Calculations on 4H-ZnS (P63mc) (-4.5% biaxial strain in the (0001) plane) with PBE yield a cell parameter a of 3.675 Å, a lattice constant c of 12.95 Å, a D_calc of 4.274 g/cm^3, a mean distance to the closest neighbouring atom of 2.305 Å, a smallest first-neighbour distance of zinc of 2.305 Å and a distance from zinc to the furthest atom in its first coordination sphere of 2.337 Å. In experiments on unstrained ZnS (4H, P63mc), a = 3.81, c = 12.45 Å. In experiments on unstrained ZnS (α (hexagonal), P63mc), the density is 4.09 g/cm³ (theoretical density).